Relaxed structures from a DFT study of the reaction N-WF3(NH2)2* + NH3 → N-WF2(NH2)3* + HF (co-reactant's ligand exchange; following N-H* + WF6 → N-WF5* + HF and then N-WF5* + NH3 → N-WF4(NH2)* + HF and then N-WF4(NH2)* + NH3 → N-WF3(NH2)2* + HF; the grafted W is bonded to one N of the surface; one surface proton has also moved) on β-Si3N4(0001) with 6.0 NH2 and 6.0 NH per nm²

They can include metastable forms, forms that only their symmetry keeps from distorting, and reference structures, such as a clean host or a free molecule. Many lattices were held, and may come from another functional. Learned potentials proposed many of the starting structures, and made any amorphous part.

A slab (2 F, 50 H, 72 N, 45 Si and 1 W atoms), relaxed in r2SCAN+rVV10 with the first 60 atoms held:
170
Lattice="13.1581 0 0 -6.5791 11.3953 0 0 0 27.5" pbc="T T F"
H 10.907 0.976 6
H 6.859 1.361 6
H 1.971 1.461 6
H 4.328 4.775 6
H 0.28 5.159 6
H 8.55 5.26 6
H -2.251 8.573 6
H 6.859 8.958 6
H 1.971 9.058 6
H 4.546 1.866 6.36
H -0.657 2.727 6.36
H 9.268 3.005 6.359
H -2.033 5.664 6.36
H 5.922 6.525 6.36
H 2.69 6.803 6.359
H 4.546 9.463 6.36
H -0.657 10.323 6.36
H -3.89 10.602 6.359
N 8.772 0 7.197
Si 10.487 0.212 7.197
Si 7.731 1.378 7.197
Si 1.52 2.207 7.197
N -0.203 2.392 7.197
N 4.609 2.426 7.197
N 8.752 2.779 7.197
N 2.193 3.798 7.197
Si 3.908 4.011 7.197
Si 1.152 5.177 7.197
Si 8.099 6.006 7.197
N -1.97 6.225 7.197
N 6.376 6.19 7.197
N 2.173 6.577 7.197
N -4.386 7.597 7.197
Si -2.672 7.809 7.197
Si 7.731 8.975 7.197
Si 1.52 9.804 7.197
N -0.203 9.989 7.197
N 4.609 10.023 7.197
N -4.406 10.375 7.197
N 4.386 0 8.649
N 10.985 1.02 8.649
N 1.97 1.372 8.649
N 6.782 1.406 8.649
Si 5.059 1.591 8.649
Si -1.152 2.42 8.649
Si 9.251 3.586 8.649
N -2.193 3.798 8.649
N 4.406 4.818 8.649
N 0.203 5.205 8.649
N 8.549 5.171 8.649
Si -1.52 5.39 8.649
Si 5.427 6.218 8.649
Si 2.672 7.384 8.649
N 4.386 7.597 8.649
N -2.173 8.617 8.649
N 1.97 8.969 8.649
N 6.782 9.003 8.649
Si 5.059 9.188 8.649
Si -1.152 10.017 8.649
Si -3.908 11.183 8.649
Si 10.496 0.2 10.103
Si 7.742 1.386 10.1
Si 1.503 2.206 10.101
N -0.222 2.398 10.097
N 4.619 2.417 10.093
N 8.759 2.793 10.095
N 2.186 3.799 10.123
Si 3.909 4 10.106
Si 1.153 5.182 10.099
Si 8.088 6.011 10.1
N -1.962 6.213 10.092
N 6.361 6.182 10.095
N 2.186 6.583 10.1
N -4.385 7.599 10.118
Si -2.667 7.801 10.102
Si 7.74 8.988 10.108
Si 1.5 9.808 10.103
N -0.219 9.983 10.096
N 4.62 10.01 10.096
N -4.399 10.392 10.094
N 2.196 11.39 10.125
N 6.8 1.409 11.548
Si 5.084 1.573 11.543
Si 2.709 7.443 11.496
N 10.985 1.004 11.556
N 1.959 1.382 11.552
Si -1.169 2.407 11.56
Si 9.234 3.613 11.553
N 4.376 4.815 11.569
N 0.212 5.244 11.56
N 8.527 5.188 11.558
Si -1.523 5.393 11.557
Si 5.418 6.197 11.552
N 4.401 7.6 11.617
N -2.167 8.595 11.556
N 1.936 8.965 11.566
N 6.809 9.014 11.563
Si 5.099 9.196 11.559
Si -1.161 9.997 11.562
Si -3.909 11.2 11.556
N -2.189 11.388 11.636
N 10.959 3.801 11.654
N -0.142 2.44 12.93
N 4.594 2.437 12.919
N 8.716 2.747 12.931
N 6.405 6.213 12.94
N -2.04 6.254 12.937
N -0.153 10.007 12.943
N 4.559 10.054 12.923
N -4.409 10.346 12.939
Si 10.471 0.22 13.025
Si 7.709 1.367 13.025
Si 1.555 2.209 13.02
Si 1.109 5.095 13.021
Si 8.099 6.023 13.024
N 2.205 6.558 12.992
Si -2.702 7.834 13.023
N 2.211 3.812 13.14
Si 3.932 3.99 13.051
Si 7.725 8.986 13.06
Si 1.543 9.819 13.052
N 8.769 0.016 13.156
N 8.757 7.603 13.157
H 3.066 6.387 13.54
H -0.491 3.076 13.648
H -2.472 5.621 13.613
H 1.771 7.292 13.596
H -3.678 10.341 13.65
H -0.52 10.653 13.642
H 4.256 1.815 13.651
H 9.397 2.842 13.676
H 5.927 6.691 13.702
H 4.402 9.434 13.717
N 6.749 1.288 14.448
N 2.117 1.422 14.437
N 0.145 5.156 14.425
N 8.647 5.197 14.443
H -0.591 5.853 14.423
N -2.258 8.726 14.425
N 2.016 8.944 14.444
N 10.963 0.985 14.482
N 4.385 4.692 14.525
N 6.886 9.133 14.544
H 11.892 1.368 14.571
H 8.223 4.302 14.649
H -1.277 8.875 14.613
H 6.335 9.982 14.621
H 1.803 0.488 14.656
H 6.114 2.036 14.688
H 5.324 5.031 14.658
F 4.315 7.573 14.837
H 6.299 8.385 14.9
H 10.3 1.431 15.096
H 3.734 5.187 15.124
H 7.194 0.884 15.262
H 2.188 2.006 15.259
H 0.701 5.234 15.272
H 8.647 5.785 15.268
H -2.781 8.508 15.263
H 3.904 10.707 15.703
F 2.391 6.356 15.861
W 2.764 8.296 15.974
N 3.807 9.911 16.327
H 0.235 8.937 16.534
N 1.085 8.588 16.951
H 4.525 9.93 17.037
N 3.641 7.704 17.711
H 0.969 8.352 17.925
H 3.599 6.733 17.996
H 4.136 8.239 18.412

A slab (2 F, 50 H, 72 N, 45 Si and 1 W atoms), relaxed in r2SCAN+rVV10 with the first 60 atoms held:
170
Lattice="13.1581 0 0 -6.5791 11.3953 0 0 0 27.5" pbc="T T F"
H 10.907 0.976 6
H 6.859 1.361 6
H 1.971 1.461 6
H 4.328 4.775 6
H 0.28 5.159 6
H 8.55 5.26 6
H -2.251 8.573 6
H 6.859 8.958 6
H 1.971 9.058 6
H 4.546 1.866 6.36
H -0.657 2.727 6.36
H 9.268 3.005 6.359
H -2.033 5.664 6.36
H 5.922 6.525 6.36
H 2.69 6.803 6.359
H 4.546 9.463 6.36
H -0.657 10.323 6.36
H -3.89 10.602 6.359
N 8.772 0 7.197
Si 10.487 0.212 7.197
Si 7.731 1.378 7.197
Si 1.52 2.207 7.197
N -0.203 2.392 7.197
N 4.609 2.426 7.197
N 8.752 2.779 7.197
N 2.193 3.798 7.197
Si 3.908 4.011 7.197
Si 1.152 5.177 7.197
Si 8.099 6.006 7.197
N -1.97 6.225 7.197
N 6.376 6.19 7.197
N 2.173 6.577 7.197
N -4.386 7.597 7.197
Si -2.672 7.809 7.197
Si 7.731 8.975 7.197
Si 1.52 9.804 7.197
N -0.203 9.989 7.197
N 4.609 10.023 7.197
N -4.406 10.375 7.197
N 4.386 0 8.649
N 10.985 1.02 8.649
N 1.97 1.372 8.649
N 6.782 1.406 8.649
Si 5.059 1.591 8.649
Si -1.152 2.42 8.649
Si 9.251 3.586 8.649
N -2.193 3.798 8.649
N 4.406 4.818 8.649
N 0.203 5.205 8.649
N 8.549 5.171 8.649
Si -1.52 5.39 8.649
Si 5.427 6.218 8.649
Si 2.672 7.384 8.649
N 4.386 7.597 8.649
N -2.173 8.617 8.649
N 1.97 8.969 8.649
N 6.782 9.003 8.649
Si 5.059 9.188 8.649
Si -1.152 10.017 8.649
Si -3.908 11.183 8.649
Si 10.494 0.202 10.107
Si 7.738 1.39 10.105
Si 1.503 2.204 10.102
N -0.22 2.395 10.097
N 4.619 2.416 10.097
N 8.761 2.79 10.093
N 2.189 3.797 10.125
Si 3.91 3.996 10.097
Si 1.153 5.18 10.099
Si 8.092 6.007 10.102
N -1.965 6.215 10.089
N 6.364 6.187 10.09
N 2.193 6.576 10.099
N -4.387 7.599 10.126
Si -2.667 7.803 10.106
Si 7.74 8.991 10.103
Si 1.501 9.81 10.097
N -0.22 9.989 10.095
N 4.618 10.008 10.098
N -4.4 10.395 10.098
N 2.195 11.393 10.128
N 4.388 4.823 11.548
Si 2.705 7.43 11.505
N 1.95 8.962 11.543
N 10.996 0.999 11.562
N 1.953 1.383 11.559
N 6.798 1.419 11.554
Si 5.084 1.586 11.561
Si -1.167 2.41 11.56
Si 9.239 3.596 11.56
N 10.96 3.798 11.642
N 0.208 5.24 11.553
N 8.534 5.175 11.553
Si -1.525 5.389 11.55
Si 5.434 6.201 11.551
N 4.405 7.596 11.646
N -2.171 8.602 11.558
N 6.801 9.022 11.559
Si 5.087 9.195 11.562
Si -1.162 10.005 11.563
Si -3.911 11.203 11.564
N 4.387 0.004 11.651
N -0.149 2.452 12.932
N 4.575 2.469 12.936
N 8.74 2.72 12.936
N -2.033 6.25 12.929
N 6.432 6.211 12.933
N -0.147 9.996 12.929
N 4.55 10.045 12.937
N -4.407 10.334 12.95
Si 10.477 0.23 13.035
Si 7.711 1.356 13.036
Si 1.542 2.223 13.019
Si 3.906 4.025 13.008
Si 1.088 5.121 13.028
Si 8.131 6.01 13.021
N 2.202 6.557 12.996
Si -2.672 7.835 13.036
Si 7.729 8.965 13.026
Si 1.543 9.799 13.025
N 2.198 3.826 13.139
N -4.383 7.604 13.17
N 2.191 11.392 13.164
H 3.062 6.277 13.519
H 4.189 1.841 13.643
H 9.475 2.699 13.645
H -2.463 5.62 13.611
H 6.107 6.908 13.604
H 1.843 7.324 13.641
H -3.645 10.288 13.63
H -0.52 3.055 13.666
H 4.219 9.431 13.678
H -0.539 10.555 13.684
N 10.932 1.107 14.443
N 6.723 1.304 14.43
N 2.112 1.422 14.429
N 4.279 5.007 14.374
N 0.158 5.192 14.447
N 8.693 5.183 14.422
H -0.598 5.867 14.415
N 1.989 8.86 14.37
N 6.721 8.868 14.425
N -2.242 8.711 14.451
H 1.821 0.464 14.573
H 11.917 1.305 14.554
H 6.07 2.042 14.633
H 8.377 4.24 14.596
H 5.243 5.234 14.572
H 6.076 9.621 14.623
H -1.275 8.792 14.747
H 3.736 4.856 15.215
H 10.558 0.702 15.298
H 6.999 0.783 15.25
H 2.042 1.96 15.283
H 0.746 5.423 15.259
H 8.731 5.728 15.272
H -2.803 8.473 15.259
H 7.209 8.594 15.27
H 4.541 7.852 15.395
H 2.084 11.336 15.526
N 4.006 8.226 16.167
W 2.094 8.723 16.177
N 2.147 10.713 16.319
F 0.16 8.681 16.444
N 1.73 6.73 16.596
H 4.48 8.076 17.049
H 2.466 6.263 17.115
H 0.864 6.606 17.113
H 2.138 11.182 17.213
F 2.395 9.006 18.089

A slab (2 F, 50 H, 72 N, 45 Si and 1 W atoms), relaxed in r2SCAN+rVV10 with the first 60 atoms held:
170
Lattice="13.1581 0 0 -6.5791 11.3953 0 0 0 27.5" pbc="T T F"
H 10.907 0.976 6
H 6.859 1.361 6
H 1.971 1.461 6
H 4.328 4.775 6
H 0.28 5.159 6
H 8.55 5.26 6
H -2.251 8.573 6
H 6.859 8.958 6
H 1.971 9.058 6
H 4.546 1.866 6.36
H -0.657 2.727 6.36
H 9.268 3.005 6.359
H -2.033 5.664 6.36
H 5.922 6.525 6.36
H 2.69 6.803 6.359
H 4.546 9.463 6.36
H -0.657 10.323 6.36
H -3.89 10.602 6.359
N 8.772 0 7.197
Si 10.487 0.212 7.197
Si 7.731 1.378 7.197
Si 1.52 2.207 7.197
N -0.203 2.392 7.197
N 4.609 2.426 7.197
N 8.752 2.779 7.197
N 2.193 3.798 7.197
Si 3.908 4.011 7.197
Si 1.152 5.177 7.197
Si 8.099 6.006 7.197
N -1.97 6.225 7.197
N 6.376 6.19 7.197
N 2.173 6.577 7.197
N -4.386 7.597 7.197
Si -2.672 7.809 7.197
Si 7.731 8.975 7.197
Si 1.52 9.804 7.197
N -0.203 9.989 7.197
N 4.609 10.023 7.197
N -4.406 10.375 7.197
N 4.386 0 8.649
N 10.985 1.02 8.649
N 1.97 1.372 8.649
N 6.782 1.406 8.649
Si 5.059 1.591 8.649
Si -1.152 2.42 8.649
Si 9.251 3.586 8.649
N -2.193 3.798 8.649
N 4.406 4.818 8.649
N 0.203 5.205 8.649
N 8.549 5.171 8.649
Si -1.52 5.39 8.649
Si 5.427 6.218 8.649
Si 2.672 7.384 8.649
N 4.386 7.597 8.649
N -2.173 8.617 8.649
N 1.97 8.969 8.649
N 6.782 9.003 8.649
Si 5.059 9.188 8.649
Si -1.152 10.017 8.649
Si -3.908 11.183 8.649
Si 10.494 0.2 10.104
Si 7.738 1.387 10.103
Si 1.502 2.206 10.101
N -0.221 2.396 10.097
N 4.619 2.417 10.097
N 8.759 2.791 10.094
N 2.189 3.797 10.123
Si 3.911 3.997 10.098
Si 1.154 5.178 10.097
Si 8.092 6.007 10.102
N -1.964 6.216 10.09
N 6.363 6.186 10.091
N 2.192 6.576 10.098
N -4.387 7.599 10.125
Si -2.668 7.805 10.108
Si 7.739 8.989 10.103
Si 1.505 9.81 10.093
N -0.219 9.993 10.1
N 4.62 10.007 10.1
N -4.401 10.393 10.097
N 2.196 11.393 10.115
N 0.206 5.23 11.549
Si -1.526 5.383 11.549
Si 2.706 7.431 11.502
N 1.967 8.967 11.535
N 4.38 0.009 11.645
N 10.991 0.998 11.558
N 1.952 1.385 11.556
N 6.796 1.406 11.55
Si 5.084 1.59 11.561
Si -1.169 2.404 11.561
Si 9.236 3.595 11.563
N 10.958 3.794 11.647
N 4.384 4.821 11.55
N 8.54 5.177 11.552
Si 5.433 6.197 11.555
N -2.18 8.608 11.564
N 6.803 9.02 11.56
Si 5.089 9.195 11.567
Si -1.168 10.012 11.562
Si -3.914 11.207 11.557
N 4.405 7.594 11.653
N -0.154 2.428 12.936
N 4.579 2.472 12.939
N 8.726 2.73 12.944
N -2.018 6.249 12.931
N 6.437 6.205 12.933
N -0.15 9.994 12.926
N 4.569 10.052 12.945
N -4.412 10.339 12.945
Si 10.471 0.227 13.029
Si 7.718 1.351 13.033
Si 1.539 2.217 13.019
Si 3.905 4.028 13.02
Si 1.082 5.106 13.022
Si 8.135 6.009 13.021
N 2.185 6.554 12.99
Si -2.672 7.823 13.038
Si 7.729 8.966 13.027
Si 1.54 9.804 13.012
N 2.195 3.82 13.14
N 2.19 11.384 13.117
N -4.381 7.606 13.164
H 3.041 6.286 13.524
H 9.466 2.697 13.647
H -2.441 5.619 13.617
H 6.105 6.895 13.608
H 1.805 7.308 13.626
H 4.214 1.85 13.66
H -0.532 3.017 13.676
H 4.255 9.447 13.701
H -3.688 10.376 13.658
H -0.684 9.93 13.789
N 10.875 1.115 14.445
N 2.106 1.42 14.438
N 4.27 5.008 14.379
N 0.137 5.142 14.438
N 8.706 5.195 14.425
N 1.962 8.878 14.366
N 6.746 8.866 14.435
N 6.864 1.42 14.523
H -0.58 5.857 14.46
N -2.184 8.648 14.479
H 1.739 0.498 14.627
H 6.276 2.236 14.637
H 8.402 4.251 14.616
H 5.224 5.259 14.591
H 11.853 1.265 14.65
H 6.077 9.585 14.675
H 6.321 0.605 14.782
H -1.31 8.387 14.954
H 3.669 5.011 15.194
H -2.91 8.658 15.186
H 10.384 0.783 15.27
H 2.081 1.995 15.271
H 0.728 5.256 15.26
H 8.76 5.749 15.269
H 7.197 8.506 15.265
H 4.557 7.902 15.365
H 1.493 11.187 15.863
F 2.097 6.545 16.003
N 4.074 8.367 16.125
W 2.076 8.556 16.14
N 1.742 10.45 16.512
N 0.14 8.031 16.563
H 0.04 7.08 16.9
H 4.48 8.079 17.009
H -0.318 8.647 17.226
H 1.768 10.778 17.469
F 2.447 8.598 18.061

A slab (2 F, 50 H, 72 N, 45 Si and 1 W atoms), relaxed in r2SCAN+rVV10 with the first 60 atoms held:
170
Lattice="13.1581 0 0 -6.5791 11.3953 0 0 0 27.5" pbc="T T F"
H 10.907 0.976 6
H 6.859 1.361 6
H 1.971 1.461 6
H 4.328 4.775 6
H 0.28 5.159 6
H 8.55 5.26 6
H -2.251 8.573 6
H 6.859 8.958 6
H 1.971 9.058 6
H 4.546 1.866 6.36
H -0.657 2.727 6.36
H 9.268 3.005 6.359
H -2.033 5.664 6.36
H 5.922 6.525 6.36
H 2.69 6.803 6.359
H 4.546 9.463 6.36
H -0.657 10.323 6.36
H -3.89 10.602 6.359
N 8.772 0 7.197
Si 10.487 0.212 7.197
Si 7.731 1.378 7.197
Si 1.52 2.207 7.197
N -0.203 2.392 7.197
N 4.609 2.426 7.197
N 8.752 2.779 7.197
N 2.193 3.798 7.197
Si 3.908 4.011 7.197
Si 1.152 5.177 7.197
Si 8.099 6.006 7.197
N -1.97 6.225 7.197
N 6.376 6.19 7.197
N 2.173 6.577 7.197
N -4.386 7.597 7.197
Si -2.672 7.809 7.197
Si 7.731 8.975 7.197
Si 1.52 9.804 7.197
N -0.203 9.989 7.197
N 4.609 10.023 7.197
N -4.406 10.375 7.197
N 4.386 0 8.649
N 10.985 1.02 8.649
N 1.97 1.372 8.649
N 6.782 1.406 8.649
Si 5.059 1.591 8.649
Si -1.152 2.42 8.649
Si 9.251 3.586 8.649
N -2.193 3.798 8.649
N 4.406 4.818 8.649
N 0.203 5.205 8.649
N 8.549 5.171 8.649
Si -1.52 5.39 8.649
Si 5.427 6.218 8.649
Si 2.672 7.384 8.649
N 4.386 7.597 8.649
N -2.173 8.617 8.649
N 1.97 8.969 8.649
N 6.782 9.003 8.649
Si 5.059 9.188 8.649
Si -1.152 10.017 8.649
Si -3.908 11.183 8.649
Si 10.493 0.202 10.106
Si 7.738 1.389 10.104
Si 1.503 2.206 10.102
N -0.219 2.398 10.096
N 4.617 2.418 10.098
N 8.761 2.79 10.093
N 2.189 3.798 10.126
Si 3.91 3.998 10.098
Si 1.154 5.181 10.101
Si 8.091 6.006 10.102
N -1.963 6.214 10.09
N 6.364 6.187 10.091
N 2.195 6.576 10.101
N -4.386 7.598 10.128
Si -2.666 7.801 10.102
Si 7.74 8.99 10.103
Si 1.5 9.809 10.098
N -0.222 9.99 10.093
N 4.617 10.007 10.099
N -4.401 10.395 10.098
N 2.194 11.392 10.116
Si 2.702 7.431 11.509
N 1.939 8.956 11.548
N 4.383 0.01 11.645
N 10.999 0.996 11.557
N 1.954 1.388 11.56
N 6.797 1.422 11.554
Si 5.086 1.591 11.561
Si -1.166 2.404 11.56
Si 9.24 3.594 11.561
N 10.962 3.795 11.64
N 4.389 4.821 11.551
N 0.212 5.244 11.56
N 8.532 5.173 11.554
Si -1.523 5.384 11.55
Si 5.431 6.202 11.551
N 4.403 7.598 11.646
N -2.17 8.603 11.553
N 6.802 9.019 11.559
Si 5.087 9.196 11.564
Si -1.168 10.013 11.557
Si -3.912 11.207 11.561
N -0.149 2.447 12.932
N 4.596 2.467 12.95
N 8.744 2.725 12.943
N -2.042 6.241 12.926
N 6.427 6.213 12.935
N -0.163 10.029 12.928
N 4.565 10.048 12.942
N -4.403 10.333 12.945
Si 10.476 0.23 13.033
Si 7.727 1.35 13.026
Si 1.542 2.224 13.022
Si 3.915 4.021 13.014
Si 1.097 5.125 13.033
Si 8.124 6.005 13.021
N 2.205 6.568 13.009
Si -2.686 7.825 13.015
Si 7.73 8.968 13.024
Si 1.528 9.813 13.02
N 2.204 3.826 13.144
N 2.198 11.387 13.097
N -4.389 7.6 13.172
H 3.064 6.29 13.532
H 9.496 2.669 13.634
H -2.486 5.612 13.6
H 6.098 6.907 13.607
H -3.65 10.297 13.634
H -0.499 10.697 13.625
H 4.224 1.84 13.664
H -0.539 3.013 13.684
H 1.837 7.342 13.651
H 4.263 9.444 13.703
N 10.875 1.118 14.444
N 2.112 1.423 14.434
N 4.284 5.006 14.38
N 8.691 5.183 14.422
H -0.604 5.867 14.4
N -2.209 8.704 14.42
N 1.893 8.867 14.39
N 6.734 8.888 14.434
N 6.781 1.216 14.456
N 0.166 5.208 14.454
H -1.207 8.817 14.522
H 1.803 0.472 14.585
H 11.852 1.28 14.642
H 8.407 4.226 14.578
H 5.249 5.234 14.572
H 6.114 9.662 14.633
H 6.18 1.976 14.738
H 7.301 0.83 15.241
H 3.76 4.824 15.226
H 10.397 0.718 15.254
H 2.04 1.967 15.285
H 0.738 5.455 15.267
H 8.693 5.717 15.28
H -2.603 8.343 15.281
H 7.241 8.625 15.272
H 4.668 8.031 15.43
H -0.432 9.715 16.138
F 2.612 10.822 16.083
N 4.091 8.375 16.187
W 2.169 8.89 16.188
N 1.747 6.945 16.623
N 0.31 9.359 16.726
H 2.494 6.436 17.079
H 0.889 6.794 17.14
H 4.612 8.4 17.055
H 0.113 9.551 17.701
F 2.536 9.242 18.077
